| Formula | Case | Theory | Remark | Result |
|---|---|---|---|---|
| near-interface Si_Hf in an a-HfO2/a-SiO2 stack | 0.3 Å from interface 2 in a-HfO2, coordinated by 7 O | HSE06 | one site in one model; a metastable level; the glass itself may hold the carrier; not converged with the cell's size; this method missed its lab check; includes rebonding | vertical level above valence band of amorphous HfO2 (charge -2 to -1) 2.42 eV; relaxation energy after the vertical transition (charge -2 to -1) 2.18 eV; mass-weighted displacement ΔQ between the charge states (-1/-2) 13.1 amu^½ Å |
| oxygen interstitial near the heterointerface of an amorphous HfO2 film on amorphous Al2O3 | 1.9 Å from interface 1 in the amorphous Al2O3 layer, with 1 Al and 2 Hf nearest neighbors at charge +2 versus 2 Al and 1 Hf at charge -2 | HSE06 | one site in one model; a metastable level; the defect moves or rebonds away from this site; not converged with the cell's size; its depth differs with its charge; this method missed its lab check; includes rebonding | vertical level above valence band of amorphous HfO2 (charge -1 to -2) 4.00 eV; relaxation energy after the vertical transition (charge -1 to -2) 2.11 eV; vertical level above valence band of amorphous HfO2 (charge -2 to -1) 0.19 eV; relaxation energy after the vertical transition (charge -2 to -1) 1.70 eV; mass-weighted displacement ΔQ between the charge states (-1/-2) 6.8 amu^½ Å |